trigonal MoReS2Se2 [P3m1] | SCAN | density of states at the Fermi level: 0.476 states/eV per atom
tetragonal In4ScLa3 [I4mm] | PBE | density of states at the Fermi level: 1.034 states/eV per atom
tetragonal ordered Hf0.25Zr0.75N [P4/mmm] | RPBE | density of states at the Fermi level: 0.306 states/eV per atom
layered TiLiO2 [R-3m], uniaxial strain ∥ [1-100]: +0.8% | PBE | density of states at the Fermi level: 0.429 states/eV per atom | mean Fermi velocity: 4.035 10⁵ m/s | energy relative to the unstrained cell: 0.640 meV/atom | uniaxial stress, positive in tension: 1.999 GPa